Calculated properties

hafnium carbide (Fm3̄m, no. 225), under [110] uniaxial tensile stress | r2SCAN meta-GGA | relative change in volume ΔV/V0 under 15% tensile strain 9.7 %
gallium oxide (C2/m, no. 12), β-Ga₂O₃-type cell with a longest and b shortest, β = 104°, compressive strain applied along [001], otherwise stress-free | r2SCAN meta-GGA (remark: past the first instability in r2SCAN) | (V − V0)/V0 at 24% strain in compression -13.9 % | (V − V0)/V0 at 24.2% strain in compression -14.1 % | (V − V0)/V0 at 24.5% strain in compression -13.6 % | (V − V0)/V0 at 25% strain in compression -13.2 % | (V − V0)/V0 at 25.5% strain in compression -12.2 % | (V − V0)/V0 at 26% strain in compression -10.4 %
niobium nitride (Fm3̄m, no. 225), under uniaxial strain perpendicular to (110), in-plane lattice parameters fixed | r2SCAN meta-GGA (remark: in r2SCAN the structure is unstable, or nearly so, even before it's strained) | relative change in volume ΔV/V0 under 18% tensile strain 18.0 % | relative change in volume ΔV/V0 under 21% tensile strain 21.0 % | relative change in volume ΔV/V0 under 24% tensile strain 24.0 % | relative change in volume ΔV/V0 under 27% tensile strain 27.0 % | relative change in volume ΔV/V0 under 30% tensile strain 30.0 % | relative change in volume ΔV/V0 under 33% tensile strain 33.0 %
barium fluoride (Fm3̄m, no. 225), fluorite lattice, pulled along [100], free to deform laterally and in shear | r2SCAN meta-GGA (remark: past the first instability in r2SCAN) | relative change in volume ΔV/V0 under 47.5% tensile strain 36.4 % | relative change in volume ΔV/V0 under 50% tensile strain 40.5 % | relative change in volume ΔV/V0 under 52.5% tensile strain 44.8 % | relative change in volume ΔV/V0 under 55% tensile strain 49.5 % | relative change in volume ΔV/V0 under 57.5% tensile strain 54.5 %
titanium nitride (Fm3̄m, no. 225), ordered alloy with Al substituting for 1 of 8 Ti atoms, neutral Ti7AlN8 cell of symmetry Fm-3m, in tension along [100], other stresses relaxed | r2SCAN meta-GGA | relative change in volume ΔV/V0 under 1% tensile strain 0.6 % | relative change in volume ΔV/V0 under 2.5% tensile strain 1.6 % | relative change in volume ΔV/V0 under 5% tensile strain 3.2 % | relative change in volume ΔV/V0 under 7.5% tensile strain 4.9 % | relative change in volume ΔV/V0 under 10% tensile strain 6.7 % | relative change in volume ΔV/V0 under 12.5% tensile strain 8.4 %
molybdenum (Im3̄m, no. 229), ordered alloy with Te substituting for 1 of 16 Mo atoms, uncharged Mo₁₅Te ordered cell, symmetry Pm-3m, pulled along [100] under uniaxial stress | r2SCAN meta-GGA | relative change in volume ΔV/V0 under 13.4% tensile strain 4.5 % | relative change in volume ΔV/V0 under 15% tensile strain 4.7 % | relative change in volume ΔV/V0 under 17.5% tensile strain 4.5 %
molybdenum disulfide (P6₃/mmc, no. 194), 2H polytype, [101̄0] uniaxial tension, all other stress components zero | r²SCAN+rVV10 | relative change in volume ΔV/V0 under 30% tensile strain 18.3 %
zirconium nitride (Fm3̄m, no. 225), under [221] uniaxial tensile stress | r2SCAN meta-GGA | relative change in volume ΔV/V0 under 30% tensile strain 17.1 % | relative change in volume ΔV/V0 under 32.5% tensile strain 19.1 % | relative change in volume ΔV/V0 under 35% tensile strain 21.2 % | relative change in volume ΔV/V0 under 37.5% tensile strain 23.3 %